First-principles data

According to DFT (r2SCAN), YPd₁₄In [P4/mmm] has a n(Y 4d) per atom summed over filled states of 1.9, an occupied Y 4d band center relative to the Fermi level of -3.07 eV, a n(Pd 4d) per atom summed over filled states of 9.3, an occupied Pd 4d band center relative to the Fermi level of -2.46 eV, a n(In 5s) per atom summed over filled states of 1.1 and an occupied In 5s band center relative to the Fermi level of -6.45 eV.

At the r2SCAN shifted to the HSE06 gap level, Ca2CuTeO6 [P21/c] shows a principal refractive index at 589 nm (25° from a) of 1.97, a refractive index at 589 nm for light polarized along b of 1.98 and a refractive index (589 nm, 11° from c) of 2.02.

According to r2SCAN+rVV10, C₁₅H₁₉NO₂S [P1̄] has a computed minimum direct energy gap of 1.66 eV.

At the DFT (r2SCAN) level, YSc₅Ni₄ [P4/mmm] shows a R(450 nm) of 36 %, a R(550 nm) of 39 %, a R(633 nm) of 46 % and a R(650 nm) of 48 %.

According to DFT (r2SCAN), Ta4MoFe3 [Pmmm] has a plasma energy ħω_p of 3.26 eV, a √⟨v_F²⟩ of 3.02 ×10⁵ m/s, a resistivity–mean free path product (ρλ) of 15.4 ×10⁻¹⁶ Ω m², a minimum plasma energy ħω_p of 3.14 eV, a max. plasma freq. of 3.35 eV and a best-axis ρλ of 14.4 ×10⁻¹⁶ Ω m².

According to DFT (r2SCAN), TiCrC [P-62m] has a λ at the reflectance dip of 420 nm and a R at the reflectance dip of 49 %.

At the DFT (r2SCAN) level, Sc₃Ni₄P₄ [Immm] shows a g(EF) of 0.29 per eV per atom.

At the DFT (r2SCAN) level, Rb₃LiCu₂F₉ [P3̄m1] shows a formation enthalpy of -2.51 eV/atom.

According to DFT (r2SCAN), Hf₇B₄C₄ [Immm] has a computed band gap with SOC of 0.00 eV.

According to DFT (r2SCAN), La₇Co₂Sn₃ [Cmmm] has a ⟨V_Bader⟩(La) of 25.5 Å³, a ⟨V_Bader⟩(Co) of 19.3 Å³ and a ⟨V_Bader⟩(Sn) of 46.0 Å³.

At the DFT (r2SCAN) level, In₃CrS₆ [R3] shows a nearest-neighbour Cr–S distance of 2.43 Å and a nearest-neighbour In–S distance of 2.55 Å.

According to DFT (r2SCAN), V4GeAsN2 [P-6m2] has an electric field gradient (EFG) Vzz at germanium nuclei of -19.7 ×10²¹ V/m², a Ge-site field-gradient asymmetry parameter of 0.00, a magnitude of the Ge quadrupole coupling constant of 93.2 MHz, a maximum germanium nuclear quadrupole resonance (NQR) frequency of 15.5 MHz, an electric field gradient (EFG) Vzz at arsenic nuclei of -11.9 ×10²¹ V/m² and an As-site field-gradient asymmetry parameter of 0.00.

According to DFT (r2SCAN), Ca6ZrO8 [Fm-3m] has a linear pressure coefficient of Eg of 0.3 meV/GPa, a computed bandgap volume deformation potential αV of -0.04 eV, a computed V(∂Eg^dir/∂V) of -0.04 eV and an inverse volume compressibility of 108 GPa.

At the r2SCAN+U+rVV10 level, RbBiNiBr₆ [P312] shows a mean atomic volume of 35.2 Å^3/atom.

According to DFT (r2SCAN), double perovskite Ba₂YReO₆ has an absorptive part of the interband relative permittivity at 3 eV of 0.03 and an absorptive part of the interband relative permittivity at 5 eV of 4.0.

At the DFT (r2SCAN) level, La₈C₃NCl₄ [R3̄m] shows a g(EF) of 0.39 per eV per atom.